When La substituting for Ba (10-fold site) in Ba2V3O9 (P21) (1 in 4) is calculated with r²SCAN+rVV10, the net spin magnetisation per cell is 3 μ_B and the maximum local spin moment is 1.250 μ_B.

We ran HSE06 on the (010) face of Zr$_5$C$_4$N (Immm) (thickness t = 9.3 Å) and found that its average DOS within approximately ±0.2 eV of the Fermi level is 0.182 states/eV per atom.

When Zn$_2$GaPN$_4$ (Pmn2$_1$) is calculated with DD-r²SCANH+SOC, the theoretical E$_{gap}$ is 4.21 eV.

We ran rVV10 on the (110) surface of CaC4O4 (I41/amd) (4.9 Å film) and found that its E$_{vac}$ − E$_{CBM}$ is 3.22 eV.

We ran r2SCAN on an ultrathin sheet of GeP (R3m) (1L) and found that its E$_{vac}$ − E$_{VBM}$ is 6.01 eV.

We ran HSEsol on an ultrathin sheet of WMoSeTe$_3$ (Pmn2$_1$) (1L) and found that its theoretical E$_{gap}$ is 1.53 eV.

When Re2SSe3 (P-1) is calculated with LDA, the theoretical widest DOS gap near the Fermi level E$_F$ is 1.066 eV and the theoretical HOMO-LUMO energy gap ΔE$_{HL}$ is 1.066 eV.

When an ultrathin sheet of Si$_2$Se (Cmcm) (2 monolayers) is calculated with r²SCAN+rVV10 (remark: doubtful: the gap is so narrow that the bands may be crossed or inverted), the theoretical E$_{gap}$ is 0.13 eV.